{"formula": "4H-carborundum", "case": "Au replacing Si (site 2 of 2), 1/16 substitution", "xc": "HSE06", "remark": "doubtful: it includes the strain energy of another functional's geometry", "ΔE_sub [eV]": 6.9}